hydroxylated monoclinic HfO2(-111) slab with a terminal OH density of 2.3 nm⁻² and a bridging OH density of 2.3 nm⁻², bis(ethylcyclopentadienyl)ruthenium adsorbed on a full inhibitor layer of (dimethylamino)trimethylsilane (bound by SiMe3(NMe2) + H* → SiC3H9* + C2H7N; 3.1 per nm²), surface cell area 1.31 nm² by transition-state theory on r2SCAN+rVV10 (remark: not checked against measurements; crowded by its periodic images; with estimated vibrations) -> log10 of the first-order rate constant for molecular desorption in s⁻¹ at 150 °C 11.8
bare W(110), reaction AlMe2(OiPr) → AlC4H10O* + CH3* (AlMe2(OiPr) = isopropoxodimethylaluminium) at a full inhibitor layer of butanethiol (bound by BuSH → C4H9S* + ½ H2; 6.1 per nm²), 1.48 nm² cell by r2SCAN+rVV10 (remark: not checked against measurements; the inhibitors move aside, over an unknown barrier; the top may be a constrained point on the way into the layer) -> transition-state energy relative to the separated reactants 2.88 eV, inhibitor-induced shift in transition-state energy (inhibited minus uninhibited surface, each at its best site) 5.87 eV
clean TiN (100) facet, MoCl5 adsorbed on a full inhibitor layer of 1,3-diisopropylimidazol-2-ylidene (bound by IiPr → C9H15N2* + ½ H2; 1.7 per nm²), less one molecule per cell,, surface cell area 1.78 nm² by transition-state theory on optB88-vdW//r2SCAN+rVV10 (remark: not checked against measurements; its electronic state is in doubt; with estimated vibrations) -> molecular desorption activation energy from the local Arrhenius slope at 400 °C 6.01 eV, log10 of the first-order rate constant for molecular desorption in s⁻¹ at 250 °C -38.6, log10 of the first-order rate constant for molecular desorption in s⁻¹ at 400 °C -25.7, log10 of the first-order rate constant for molecular desorption in s⁻¹ at 550 °C -17.5
a-SiO2 (4.1 OH/nm²), tricarbonyl(trimethylenemethane)ruthenium adsorbed on a full inhibitor layer of phenylphosphonic acid (bound by PhPO3H2 + OH* → PC6H6O3* + H2O; 3.4 per nm²), less one molecule per cell,, surface cell area 1.45 nm² by transition-state theory on optB88-vdW//r2SCAN+rVV10 (remark: not checked against measurements; one patch of a glass that a learned potential made; the slab has a lower form; with estimated vibrations) -> molecular desorption activation energy from the local Arrhenius slope at 250 °C 0.93 eV, log10 of the first-order rate constant for molecular desorption in s⁻¹ at 150 °C 6.5, log10 of the first-order rate constant for molecular desorption in s⁻¹ at 250 °C 8.6, log10 of the first-order rate constant for molecular desorption in s⁻¹ at 350 °C 10.0